Simulation summary

| Compound | Symmetry | Theory | Result |
|---|---|---|---|
| potassium sodium manganese bromide K2NaMnBr5 | Cmc2_1, No. 36 | r²SCAN+U+rVV10 | DOS effective mass md* of the conduction band 1.5 m₀; electron effective density of states (Nc) at room temperature 4.8e+19 per cm³; energy offset of the next same-spin conduction band 0.07 eV; hole eff. mass 14 m₀; density-of-states mass md* for holes 11 m₀; effective valence band density of states (300 K) 9.2e+20 per cm³ |
| potassium silver fluoride K3AgF4 | I4/mmm, No. 139 | r²SCAN+SOC | magnitude of the valence-band spin splitting 0.00 meV; spin-splitting parameter α of the valence band 0.00 eV Å; CB spin splitting 0.00 meV; conduction-band spin-splitting constant α 0.00 eV Å |
| intermetallic ZrTaZn6 | P4/mmm, No. 123 | DFT (r2SCAN) | Re(ε) at 633 nm 0.51; imaginary part of the dielectric function at 633 nm 12 |
| intermetallic Ag12GaAl6 | R-3, No. 148 | DFT (r2SCAN) | mean Bader charge on silver atoms -0.44 e; mean Bader charge on gallium atoms 0.24 e; mean Bader charge on aluminum atoms 0.84 e |
| Mn2Cu4InSn | R-3m | DFT (r2SCAN) | absorptive part of the interband relative permittivity at 0.5 eV 22; absorptive part of the interband relative permittivity at 0.75 eV 15; absorptive part of the interband relative permittivity at 1 eV 9.3; absorptive part of the interband relative permittivity at 1.25 eV 7.4; absorptive part of the interband relative permittivity at 1.5 eV 15; absorptive part of the interband relative permittivity at 2 eV 14 |
| intermetallic YbNi4Tl | F-43m, No. 216 | DFT (r2SCAN) | Vzz at the Yb nucleus 0.00 ×10²¹ V/m²; Vzz at the Ni nucleus -2.37 ×10²¹ V/m²; electric field gradient asymmetry η at the nickel nucleus 0.00; abs(CQ) for Ni 9.28 MHz; highest NQR transition frequency for Ni 4.64 MHz; Vzz at the Tl nucleus 0.00 ×10²¹ V/m² |
| calcium platinum aluminum oxide Ca2PtAlO6 | P2_1/c, No. 14 | DFT (r2SCAN) | Re(ε) at 633 nm 3.5; imaginary part of the dielectric function at 633 nm 0.65 |
| Zr2BCl2 | R-3m, No. 166 | r²SCAN+rVV10 | Fermi-level DOS projected onto Zr 4d orbitals (per eV per Zr atom) 0.44; Fermi-level DOS projected onto B 2p orbitals (per eV per B atom) 0.12; Fermi-level DOS projected onto Cl 3p orbitals (per eV per Cl atom) 0.048 |